Computed values

Crystal & Symmetry & Case & Functional & Result \\
\hline
BiCu$_{3}$Ni$_{4}$O$_{12}$ & Im-3, #204 & - & r2SCAN+DMFT at 600 K & magnetic ions' share of the states at the poorer edge of the gap by DMFT, taken as 0 if there is no gap or a wide band sets it 0.00 % \\
Nb$_{2}$Co$_{3}$Ga & P6$_{3}$/mmc, #194 & - & r2SCAN+DMFT at 600 K with a fixed double counting & magnetic ions' share of the states at the poorer edge of the gap by DMFT, taken as 0 if there is no gap or a wide band sets it 0.00 %; mean lasting moment of the Co atoms by DMFT 0.28 μB \\
Fe$_{3}$GaSi$_{2}$ & P6/mmm, #191 & - & PBEsol+DMFT at 600 K with a fixed double counting & magnetic ions' share of the states at the poorer edge of the gap by DMFT, taken as 0 if there is no gap or a wide band sets it 0.00 %; mean lasting moment of the Fe atoms by DMFT 1.07 μB \\
Co$_{4}$Pt & I4/m, #87 & j: 1.26, double counting: fixed, bands: r2scan, kelvin: 600 & r2SCAN+DMFT at 600 K with J = 1.26 eV and a fixed double counting & magnetic ions' share of the states at the poorer edge of the gap by DMFT, taken as 0 if there is no gap or a wide band sets it 0.00 % \\